- ScZr2Pt9 in P4/mmm: r²SCAN mean Bader charge (Sc) 1.73 e, mean Bader charge (Zr) 1.96 e, mean Bader charge (Pt) -0.63 e
- Pd6S in P-31c: r²SCAN mean Bader charge (Pd) 0.03 e, mean Bader charge (S) -0.16 e